- Al substituting for Si at the coincidence interface of tetragonal WSi2(110) with Ta-terminated WC-type TaN(0001), substituting for Si 1.0 Å from the interface plane, one solute atom per 0.71 nm², matched at 4:9 surface cells, rotated by 0.2°, TaN strained by 3.1% and 2.3%: DFT (r2SCAN) (remark: not checked against measurements; an idealized interface, with no sites tried inside the TaN) impurity segregation energy with respect to a substitutional lattice site in bulk WSi2 (negative if bound) -0.18 eV
- B_Si substitutional defect at the coincidence-site interface of tetragonal-phase WSi2(110) and Ti-terminated TiN(111), substituting on the most open Si site, one solute atom per 0.71 nm², matched at 4:9 surface cells, rotated by 0.2°, TiN strained by 1.2% and 0.4%: DFT (r2SCAN) (remark: not checked against measurements; an idealized interface, with no sites tried inside the TiN) impurity segregation energy with respect to a substitutional lattice site in bulk WSi2 (negative if bound) -0.04 eV
- Si-site Mo at the symmetric tilt grain boundary with (112) boundary plane and [1-10] tilt axis in C11b WSi2, substituting on the most open Si site, one solute atom per 0.82 nm²: DFT (r2SCAN) (remark: not checked against measurements) impurity segregation energy with respect to a substitutional lattice site in bulk WSi2 (negative if bound) -1.21 eV